First-principles data

* hexagonal ScTlS<sub>2</sub> (P6<sub>3</sub>/mmc), (11-20) facet, 3.8 Å film: PBE calculated E<sub>g</sub> (direct) 2.607 eV
* trigonal K<sub>2</sub>Pb<sub>2</sub>PSb (P3m1), (11-20) facet, 8.9 Å film: PBE E<sub>vac</sub> − E<sub>VBM</sub> 3.56 eV
* 1T-HfS<sub>2</sub>, atomically thin sheet, 3 layers: rVV10 E<sub>vac</sub> − E<sub>VBM</sub> 6.52 eV
* monoclinic Ag<sub>4</sub>AlGa<sub>3</sub>Se<sub>4</sub>Te<sub>4</sub> (C2): PET-OMat-S+D3(BJ) (machine-learned potential) incompressibility 50 GPa